First-principles data

| formula | symmetry | system | functional | remark | result |
|---|---|---|---|---|---|
| clean germanium (001) surface with a 2×1 reconstruction | - | reaction SiH3CH3(g) → SiH2CH3* + H* (dissociative adsorption) at neighbouring atoms of two dimers in one row (bare Ge and bare Ge), surface supercell of 2.56 nm² | rev-vdW-DF2//r2SCAN+rVV10 | not checked against measurements | binding energy before reaction (negative if bound) -0.40 eV; reaction energy from separated reactants to product -1.09 eV |
| clean Ru(0001) | - | C atom (bonded to 3 H and S) of intact adsorbed MeSO3H, at a coverage of 0.99/nm² | RPBE ΔSCF on r2SCAN+rVV10 geometries | its lab check passed, but had no case like this; at best metastable, as a reacted form is lower; the hole is probably overscreened in this small cell; a charge-transfer final state, so the main line may lie higher | C 1s BE (vs. EF, one-point calibration to experiment) 286.85 eV |
| amorphous InGaZnO_x (In/Ga/Zn molar ratio 4/2/3) | - | O atom (bonded to 3 In; 3.22 Å from the defect) at interstitial H (charge -1; as H on metal; nearest metals In at 1.9 Å, In at 1.9 Å, Zn at 3.5 Å, Zn at 3.5 Å and In at 3.6 Å) | LAK on r2SCAN geometries | such values missed their lab check; a learned potential made the glass; usually not the lowest form at this charge; includes a lasting rearrangement of the glass | ¹⁷O quadrupolar coupling constant C_Q 4.87 MHz |
| NH adsorbed on Si-terminated CoSi2(111) precovered with 5.4 SiCl per nm² | - | 1.12 nm² cell | RPBE//rev-vdW-DF2 | the same calculation in rev-vdW-DF2 missed its lab check on clean surfaces | E_f (vs. NH3(g), H2(g)) 0.86 eV; adsorption energy relative to that on the clean surface (positive = destabilized) 0.20 eV |
| zinc-blende InP | F-43m | vacancy of In next to a vacancy of P, charge 0, atom: P with 3 In at 2.52 to 2.54 Å, 2.2 Å from the defect | r2SCAN ΔSCF | such values missed their lab check, which had only other elements; one k-point can split like atoms by about 0.3 eV | P 2p binding energy shift with respect to the pristine bulk -0.63 eV; initial-state contribution to the P 2p core-level shift relative to the perfect crystal -0.61 eV; final-state contribution to the P 2p core-level shift relative to the perfect crystal -0.02 eV |
| Sn in place of one Al atom 2.1 Å below the Al/Co-terminated CoAl(110) surface | - | - | RPBE on rescaled rev-vdW-DF2 geometries | the same calculation in rev-vdW-DF2 missed its lab check on pure metals | energy to substitute tin for aluminum, with solid α-tin and solid aluminum as reservoirs 1.77 eV; energy change on moving the impurity to this site from an equivalent site 4.1 Å below the surface -0.19 eV |
| clean TiN(100) surface | - | reaction SiH3(nBu) → C4H11Si* + H* (by C-H scission, with the H going to the surface's N; SiH3(nBu) = butylsilane), supercell area of 1.16 nm² | RPBE//r2SCAN+rVV10 | r2SCAN+rVV10 missed its lab check on barriers | Ea from the adsorbed state 1.66 eV; ETS relative to the separated reactants 2.19 eV |
| acidic hydrolysis of SiF3-OSi(NH2)3 (a SiON cluster model) at the Si-O bond by H3O⁺ in aqueous solution | - | with 3 extra explicit water molecules and 1 M etchant, via an associative route | ωB97M-V/SMD//B3LYP-D4 | this method missed its lab check | ΔEel(separated reactants → reactant complex) -75.7 kJ mol⁻¹; electronic energy of the first intermediate (adduct) relative to the separated reactants -97.4 kJ mol⁻¹; electronic energy change from the isolated reactants to transition state 2 (hydrogen transfer) -83.0 kJ mol⁻¹; ΔEel(separated reactants → adduct IM2) -112.7 kJ mol⁻¹; electronic energy of TS3 (H transfer) relative to the separated reactants -72.3 kJ mol⁻¹; electronic energy of INT3 (adduct) relative to the separated reactants -74.6 kJ mol⁻¹ |